PdTeSe (space group Pmn2<sub>1</sub>, No. 31) by GGA-PBEsol => formation energy from the elements -0.30 eV/atom
Ca2Ni3P4 (space group P-4m2) by OFR2 (remark: doubtful: it includes the strain energy of another functional's geometry) => formation energy from the elements -0.87 eV/atom
HfMnAuRh (space group F-43m) by HSE => formation energy from the elements -0.61 eV/atom
LaLu<sub>2</sub>Zn (space group P4mm, No. 99) by rev-vdW-DF2 (remark: doubtful: it includes the strain energy of another functional's geometry) => formation energy from the elements -0.12 eV/atom
SnAuAgIn (space group P4<sub>2</sub>/mmc, No. 131) by r²SCAN => formation energy from the elements 0.04 eV/atom
TiVGaAl (space group Pmmm) by HSE => formation energy from the elements -0.43 eV/atom
Ni<sub>2</sub>WCu (space group P4/mmm, No. 123) by r²SCAN => formation energy from the elements 0.05 eV/atom
Sc2SiAl (space group Pmma) by GGA-PBEsol => formation energy from the elements -0.55 eV/atom
Cs<sub>2</sub>CaMgP<sub>2</sub> (space group P-4m2, No. 115) by PET-MAD-S 1.6 (machine-learned potential) => formation energy from the elements -0.88 eV/atom
PdAgC<sub>2</sub> (space group R-3m, No. 166) by MACE-MPA-0 (machine-learned potential) (remark: doubtful: it relaxed to a cell whose proportions differ from the given one's by over 8%) => formation energy from the elements 1.58 eV/atom
rhombohedral Li2RbAs (space group R-3m) by LDA => formation energy from the elements -0.62 eV/atom
Ba3GeO (space group Imma) by HSE => formation energy from the elements -1.38 eV/atom
Ga<sub>2</sub>Al<sub>2</sub>N<sub>3</sub>As (space group Pmm2, No. 25) by LDA (remark: doubtful: it includes the strain energy of another functional's geometry) => formation energy from the elements -0.79 eV/atom
CuAu<sub>2</sub>Zn (space group I-4m2, No. 119) by GGA-PBEsol => formation energy from the elements -0.14 eV/atom
Ti<sub>4</sub>VIr<sub>3</sub> (space group I4/mmm, No. 139) by PET-OMat-S (machine-learned potential) => formation energy from the elements -0.76 eV/atom
tetragonal Cu2AuMg (space group I4/mmm) by HSE => formation energy from the elements -0.25 eV/atom